With LAK on r²SCAN geometries, we obtain for an O atom (bonded to 1 In, 1 Ga and 2 Zn at 1.92 to 2.25 Å) in low-density a-InGaZnO₄ (ρ = 5.24 g/cm³) (pristine, quenched model 2) (remark: such values missed their lab check; a learned potential made the glass) a ¹⁷O C_Q of 1.60 MHz.